r2SCAN molecular dynamics predicts that one impact of a neutral 25 eV Ar atom on bare amorphous InGaZnO4 (incident along the normal, aimed at a point 0.1 Å from the middle of the widest gap between the top atoms, on a line that passes 1.13 Å from O 1.8 Å below the top and 1.83 Å from Zn 2.4 Å below the top, slab at 0 K, depths below the host's highest atom, negative above it) (remark: one trajectory, not a mean; a learned potential made the glass) has a distance from the projectile to its nearest atom (at 1.2 fs) of 3.31 Å, a distance from the projectile to its nearest atom (at 7.1 fs) of 2.71 Å, a distance from the projectile to its nearest atom (at 13.1 fs) of 2.16 Å, a distance from the projectile to its nearest atom (at 19.4 fs) of 1.79 Å, a distance from the projectile to its nearest atom (at 26.6 fs) of 1.96 Å and a distance from the projectile to its nearest atom (at 34.2 fs) of 1.85 Å.
r2SCAN molecular dynamics predicts that one impact of a neutral 25 eV Ar atom on reconstructed β-Si3N4(0001) without any termination (incidence: normal, impact parameters: 0.67 Å (N, 0.5 Å deep) and 1.64 Å (Si, 0.9 Å deep), slab temperature: 0 K, depth origin: topmost host atom, positive downward) (remark: one trajectory, not a mean) has a distance from the projectile to its nearest atom (at 42 fs) of 2.42 Å, a distance from the projectile to its nearest atom (at 55.1 fs) of 2.43 Å, a distance from the projectile to its nearest atom (at 116.8 fs) of 2.50 Å, a distance from the projectile to its nearest atom (at 167.3 fs) of 2.60 Å, a distance from the projectile to its nearest atom (at 220.2 fs) of 3.34 Å and a distance from the projectile to its nearest atom (at 253.4 fs) of 3.91 Å.
r2SCAN molecular dynamics predicts that one impact of a neutral 50 eV Ar atom on Cl-Si(111) with one Si-Cl bond on each topmost Si atom (normal incidence, aimed 0.1 Å from the highest Si atom, on a line passing 0.10 Å from an Cl 2.1 Å above the top and 0.10 Å from an Si at the top, slab at 0 K, depths below the host's highest atom, negative above it) (remark: one trajectory, not a mean) has a distance from the projectile to its nearest atom (at 47.3 fs) of 3.45 Å, a distance from the projectile to its nearest atom (at 72.2 fs) of 3.36 Å, a distance from the projectile to its nearest atom (at 98.8 fs) of 3.34 Å, a distance from the projectile to its nearest atom (at 123.9 fs) of 3.45 Å, a distance from the projectile to its nearest atom (at 150.9 fs) of 3.69 Å and a distance from the projectile to its nearest atom (at 177.9 fs) of 4.06 Å.
r2SCAN molecular dynamics gives one impact of a neutral 50 eV Ar atom on freestanding 1LG (normal incidence, impact parameters 1.10 and 1.11 Å to two top-layer C atoms, slab at 0 K, depth measured from the topmost host atom, positive inward) (remark: one trajectory, not a mean) a distance from the projectile to its nearest atom (at 30.8 fs) of 1.93 Å, a distance from the projectile to its nearest atom (at 50.4 fs) of 2.35 Å, a distance from the projectile to its nearest atom (at 131.9 fs) of 2.82 Å, a distance from the projectile to its nearest atom (at 224 fs) of 3.64 Å, a distance from the projectile to its nearest atom (at 310.5 fs) of 2.98 Å and a distance from the projectile to its nearest atom (at 355.4 fs) of 3.71 Å.
r2SCAN molecular dynamics gives one impact of a neutral 15 eV Ar atom on monolayer WSe2 (at normal incidence onto a 0 K slab, trajectory passing 0.51 Å from Se at the top and 1.48 Å from W 1.7 Å lower, depths measured from the host's highest atom, positive downward, negative above) (remark: one trajectory, not a mean) a distance from the projectile to its nearest atom (at 1.3 fs) of 3.87 Å, a distance from the projectile to its nearest atom (at 8.9 fs) of 3.23 Å, a distance from the projectile to its nearest atom (at 16.6 fs) of 2.60 Å, a distance from the projectile to its nearest atom (at 24.9 fs) of 2.01 Å, a distance from the projectile to its nearest atom (at 31.3 fs) of 1.78 Å and a distance from the projectile to its nearest atom (at 40.8 fs) of 2.06 Å.
r2SCAN molecular dynamics gives one impact of a neutral 15 eV Ar atom on W(110) loaded with 14.2 F per nm², starting from the bare surface (normal-incidence trajectory aimed 0.1 Å off the highest atom (F), 0.08 Å from F at height 1.6 Å above the top and 1.37 Å from top-level W, slab at 0 K, depths from the highest host atom, positive downward) (remark: one trajectory, not a mean) a distance from the projectile to its nearest atom (at 75.9 fs) of 3.31 Å and a distance from the projectile to its nearest atom (at 92.2 fs) of 3.56 Å.
r2SCAN molecular dynamics gives one impact of a neutral 25 eV Ar atom on α-quartz SiO2(0001) with 9.7 geminal silanols per nm² (incident along the normal, aimed at a point 0.1 Å from the highest Si atom, on a line that passes 1.36 Å from O at the top and 1.42 Å from O 0.2 Å below the top, slab at 0 K, depths below the host's highest atom, negative above it) (remark: one trajectory, not a mean) a distance from the projectile to its nearest atom (at 60.6 fs) of 2.36 Å, a distance from the projectile to its nearest atom (at 84.6 fs) of 2.60 Å, a distance from the projectile to its nearest atom (at 108.6 fs) of 2.60 Å, a distance from the projectile to its nearest atom (at 132.6 fs) of 2.86 Å and a distance from the projectile to its nearest atom (at 156.2 fs) of 3.33 Å.
r2SCAN molecular dynamics predicts that one impact of a neutral 25 eV Ar atom on bare amorphous Al2O3 (incident along the normal, on a line that passes 0.79 Å from O 0.6 Å below the top and 0.88 Å from Al 1.2 Å below the top, slab at 0 K, depths below the host's highest atom, negative above it) (remark: one trajectory, not a mean; a learned potential made the glass) has a distance from the projectile to its nearest atom (at 1.2 fs) of 3.36 Å, a distance from the projectile to its nearest atom (at 7.1 fs) of 2.73 Å, a distance from the projectile to its nearest atom (at 13.1 fs) of 2.14 Å, a distance from the projectile to its nearest atom (at 19.5 fs) of 1.74 Å, a distance from the projectile to its nearest atom (at 27.5 fs) of 1.62 Å and a distance from the projectile to its nearest atom (at 31 fs) of 1.68 Å.
r2SCAN molecular dynamics predicts that one impact of a neutral 50 eV Ar atom on clean (110) surface of molybdenum (incidence angle 75° from the surface normal, impact parameters 1.79 and 1.24 Å to two top-layer Mo atoms, slab at 0 K, depth measured from the topmost host atom, positive inward) (remark: one trajectory, not a mean) has a distance from the projectile to its nearest atom (at 25.9 fs) of 3.38 Å, a distance from the projectile to its nearest atom (at 30.1 fs) of 3.34 Å, a distance from the projectile to its nearest atom (at 61.4 fs) of 2.01 Å, a distance from the projectile to its nearest atom (at 94 fs) of 2.33 Å, a distance from the projectile to its nearest atom (at 128 fs) of 3.37 Å and a distance from the projectile to its nearest atom (at 161.9 fs) of 4.61 Å.
r2SCAN molecular dynamics gives one impact of a neutral 50 eV Ar atom on fluorinated monoclinic HfO2(-111), with 18.3 F per nm² (incident along the normal, on a line that passes 1.88 Å from F 1.8 Å above the top and 1.18 Å from F 1.2 Å above the top, slab at 0 K, depths below the host's highest atom, negative above it) (remark: one trajectory, not a mean) a distance from the projectile to its nearest atom (at 0.8 fs) of 3.23 Å, a distance from the projectile to its nearest atom (at 5 fs) of 2.73 Å, a distance from the projectile to its nearest atom (at 9.2 fs) of 2.24 Å, a distance from the projectile to its nearest atom (at 13.5 fs) of 1.76 Å, a distance from the projectile to its nearest atom (at 18.3 fs) of 1.57 Å and a distance from the projectile to its nearest atom (at 23.7 fs) of 1.95 Å.